Crystal	Space group	System	Functional	Result
intermetallic FeCo<sub>2</sub>PdNi<sub>4</sub>	P-4m2, tetragonal	-	r²SCAN+rVV10	density of states within about 0.4 eV of the Fermi level 0.776 states/eV per atom; spin polarisation near the Fermi level -64.75 %; largest spin moment on one atom 3.050 μB
ordered Hf<sub>0.375</sub>Zr<sub>0.375</sub>Ti<sub>0.25</sub>N	Cm, monoclinic	neutral point defect V<sub>Ti</sub> (site 2 of 2), 48-site supercell	r2SCAN	density of states within about 0.4 eV of the Fermi level 0.314 states/eV per atom
intermetallic Hf<sub>5</sub>In<sub>3</sub>	Cmmm, orthorhombic	neutral point defect V<sub>Hf</sub> (site 2 of 3), 32-site supercell	HSE06	density of states within about 0.4 eV of the Fermi level 0.641 states/eV per atom
Sc<sub>4</sub>AsSb<sub>2</sub>Bi	P2/m, monoclinic	neutral point defect As<sub>Bi</sub>, 32-site supercell	HSE06	density of states within about 0.4 eV of the Fermi level 0.122 states/eV per atom
intermetallic Rh<sub>5</sub>Ni<sub>2</sub>	I4/mmm, tetragonal	neutral point defect V<sub>Rh</sub> (site 2 of 3), 35-site supercell	r²SCAN+rVV10	density of states within about 0.4 eV of the Fermi level 1.310 states/eV per atom; spin polarisation near the Fermi level -16.34 %; net spin moment of the cell 13.03 μB; largest spin moment on one atom 0.932 μB
cobalt gallium germanide (Co<sub>2</sub>Ga<sub>2</sub>Ge)	P-3m1, trigonal	point defect Tl<sub>Ga</sub>, site fraction 1/12	PBEsol	density of states within about 0.4 eV of the Fermi level 0.652 states/eV per atom
intermetallic CoPd<sub>2</sub>Ni<sub>5</sub>	R3m, rhombohedral	-	LDA	density of states within about 0.4 eV of the Fermi level 1.499 states/eV per atom; spin polarisation near the Fermi level -56.95 %; largest spin moment on one atom 1.721 μB
intermetallic IrAg<sub>2</sub>Zn<sub>8</sub>	Immm, orthorhombic	-	r2SCAN	density of states within about 0.4 eV of the Fermi level 0.251 states/eV per atom
Zr3NbC2N2	P-6m2	neutral C vacancy, 32-atom cell	HSE06	density of states within about 0.4 eV of the Fermi level 0.236 states/eV per atom
Sn3Ge4C	P3m1	neutral Sn vacancy (site 1 of 3), 32-atom cell	HSE06	density of states within about 0.4 eV of the Fermi level 0.159 states/eV per atom
intermetallic RhIrAl<sub>4</sub>	P4/mmm, tetragonal	point defect Ni<sub>Rh</sub>, site fraction 1/4	PBEsol	density of states within about 0.4 eV of the Fermi level 0.354 states/eV per atom
titanium tungsten phosphide (TiWP<sub>2</sub>)	P-3m1, trigonal	neutral point defect Ti<sub>i</sub>, 36-site supercell	HSE06	density of states within about 0.4 eV of the Fermi level 0.343 states/eV per atom
NpS2	P4/nmm	-	LDA	density of states within about 0.4 eV of the Fermi level 1.962 states/eV per atom; spin polarisation near the Fermi level 84.03 %; largest spin moment on one atom 3.205 μB
intermetallic Ca<sub>2</sub>IrPd<sub>3</sub>Sn<sub>4</sub>	P-4m2, tetragonal	-	optPBE-vdW	density of states within about 0.4 eV of the Fermi level 0.472 states/eV per atom
niobium selenide (Nb<sub>3</sub>Se<sub>2</sub>)	-	neutral point defect V<sub>Se</sub> in a sheet, 45-site supercell	HSE06	density of states within about 0.4 eV of the Fermi level 0.353 states/eV per atom
hexagonal C40 TiSi<sub>2</sub>	-	-	HISS	density of states within about 0.4 eV of the Fermi level 0.296 states/eV per atom